With r2SCAN meta-GGA, we obtain for rhombohedral Hf4NH5 [R3m, No. 160] an ωp,min over all directions of 3.61 eV, an ωp (maximum over directions) of 4.04 eV, a plasma frequency ωp along a of 3.61 eV, an ωp,b of 3.61 eV, a Drude plasma frequency for E ∥ c of 4.04 eV and a root-mean-square band velocity at EF of 4.78 10⁵ m/s. Calculations on the (001) monoclinic Cs4BiSb3 surface [P21, No. 4] with r2SCAN meta-GGA yield a surface energy γ of 0.14 J/m^2. Calculations on BiInS2 [P-3m1] with optB86b-vdW yield an E_form of -0.37 eV atom⁻¹. Calculations on PbAs2Te4 [C2/c] with r2SCAN+rVV10 yield an E_form of -0.11 eV atom⁻¹. Calculations on the (100) surface of PtAs2 [Pa-3] with r2SCAN meta-GGA yield a surface energy γ of 1.23 J/m^2. With r2SCAN meta-GGA, we obtain for the (331) spinel MgCo2O4 surface (spin polarization neglected) (remark: may be polar) a surface energy γ of 2.41 J/m^2. Calculations on orthorhombic Rb2ZnBr4 [Pnma, No. 62] with the Bethe-Salpeter equation (on r2SCAN's bands) yield a BSE binding energy of the lowest singlet exciton of 0.764 eV, an E(first bright exciton) − E(S1) of 0.000 meV, an energy spacing from the lowest singlet exciton (S1) to the first nondark one of 0.000 meV, a total oscillator strength per unit volume of the lowest-energy bright exciton of 1.34 per nm³, an oscillator strength of the first bright exciton along its strongest polarization direction of 4.0 per nm³ and an E(S1) − E(T1) of 302.2 meV. With r2SCAN+rVV10, we obtain for GeSiTe3 [R-3] (temperature: 300) a lattice thermal conductivity along the most conductive direction at 300 K (BTE, r2SCAN) of 1.06 W m⁻¹ K⁻¹, a direction-averaged phonon thermal conductivity of the isotopically pure crystal at 300 K from the Boltzmann transport equation with r2SCAN of 0.88 W m⁻¹ K⁻¹, a Γ_4ph/Γ_total of heat-carrying phonons at 300 K (r2SCAN, BTE) of 18.7 %, a phonon mean free path at 50% cumulative lattice thermal conductivity at 300 K (BTE, r2SCAN) of 16.0 nm, a κL along a at 300 K (BTE, r2SCAN) of 1.06 W m⁻¹ K⁻¹ and a lattice thermal conductivity along the b axis at 300 K (BTE, r2SCAN) of 1.06 W m⁻¹ K⁻¹.